Within harmonic transition-state theory on rev-vdW-DF2, the reaction AlH3(N(CH3)3)* → AlH2(N(CH3)3)* + H* on Ir(111) precovered with 3.1 acac per nm² (1.61 nm² cell, acac: acetylacetonate) (remark: this method missed its lab check on clean surfaces' barriers; a bond is so stretched that an adsorbate may be little more than its pieces; the layer rearranges into a higher form than its reference, and a lower one may exist; an adsorbed state may be short-lived; it may split as it lands; the layer has a lower arrangement that the search missed; the search may have missed a lower arrangement of the layer; may be too fast, as any rise to the separated fragments isn't counted) is found to have a 200 °C forward rate constant, log10(k/s⁻¹) of 10.9, a 300 °C forward rate constant, log10(k/s⁻¹) of 11.4 and a 400 °C forward rate constant, log10(k/s⁻¹) of 11.7.